Computed values

MnCO3·H2O (space group P2_1/c)
functional: r2SCAN+U+rVV10
total magnetic moment per atom: 0.00 Bohr magnetons per atom

Cs2Tl4Se3 (space group P-1)
functional: r2SCAN+rVV10
total magnetic moment per atom: 0.00 Bohr magnetons per atom

Tl4HgTeSe2 (space group Ibam)
functional: r2SCAN+rVV10
total magnetic moment per atom: 0.00 Bohr magnetons per atom

LiSi2N3 (space group P61)
functional: r2SCAN meta-GGA
total magnetic moment per atom: 0.00 Bohr magnetons per atom